Calculated properties

Calculations on monoclinic La2N4Sr3 (001) (C2/m, no. 12) (La termination above N) with r2SCAN meta-GGA yield a direction-averaged surface stress (tensile positive) of 0.9 N/m.
Calculations on monoclinic Cr2S4Ti (100) (C2/m, no. 12) (Cr termination above 2 S) with r2SCAN meta-GGA yield a direction-averaged surface stress (tensile positive) of -0.2 N/m.
With r2SCAN meta-GGA, we obtain for the (110) surface of BaIr2Si2 (P21/c) (ending in Ba over BaSi) a direction-averaged surface stress (tensile positive) of 0.2 N/m.
With r2SCAN meta-GGA, we obtain for pyrite copper ditelluride (210) (half a plane of Cu termination above 2 Te) a direction-averaged surface stress (tensile positive) of 0.9 N/m.
Calculations on TlSe-type In0.5Ga0.5Te (100) (Te termination above InGa) with r2SCAN+rVV10 yield a direction-averaged surface stress (tensile positive) of 0.3 N/m.
With r2SCAN meta-GGA, we obtain for orthorhombic BaLu2O4 (101) (Pnma, no. 62) (Lu termination above BaO) a direction-averaged surface stress (tensile positive) of -1.6 N/m.
Calculations on tetragonal Al2CaPt2 (001) (I4/mmm, no. 139) (half a plane of Ca termination above Pt) with r2SCAN meta-GGA yield a direction-averaged surface stress (tensile positive) of 0.3 N/m.
Calculations on β-lithium aluminide (100) (Fd-3m, no. 227) (LiAl termination above LiAl) with r2SCAN meta-GGA yield a direction-averaged surface stress (tensile positive) of 1.7 N/m.
Calculations on trigonal BiO6ScTe (10-10) (P-31c, no. 163) (Sc (out of ScTe) termination above 2 O, 2 O, Te (out of ScTe) and 2 O) with r2SCAN meta-GGA yield a direction-averaged surface stress (tensile positive) of 0.5 N/m.
Calculations on tetragonal Fe4Ir (100) (I4/m, no. 87) (Fe termination above Fe and Ir) with r2SCAN meta-GGA yield a direction-averaged surface stress (tensile positive) of 2.8 N/m.
With r2SCAN meta-GGA, we obtain for kagome Fe3Sn2 (10-11) (Sn termination above Fe) a direction-averaged surface stress (tensile positive) of 2.1 N/m.
Calculations on the (110) surface of CaAuBi (F-43m) (ending in half a plane of CaAuBi over CaAuBi) with r2SCAN+rVV10 yield a direction-averaged surface stress (tensile positive) of 0.7 N/m.
With r2SCAN meta-GGA, we obtain for orthorhombic BNiTa (110) (Cmcm, no. 63) (Ta termination above Ni) a direction-averaged surface stress (tensile positive) of 1.4 N/m.
With r2SCAN meta-GGA, we obtain for tetragonal La2OSn2Y2 (103) (I4/mmm, no. 139) (half a plane of Y termination above La) a direction-averaged surface stress (tensile positive) of 0.4 N/m.
Calculations on the (100) surface of NdIrSi (P213) (ending in Si over Nd) with r2SCAN meta-GGA yield a direction-averaged surface stress (tensile positive) of 0.9 N/m.
Calculations on the (100) face of tetragonal potassium hexabromoselenate(IV) (K2SeBr6) (P4/mnc, no. 128) (half a plane of Br termination above half a plane of Br and K2SeBr2) with r2SCAN+rVV10 yield a direction-averaged surface stress (tensile positive) of 0.1 N/m.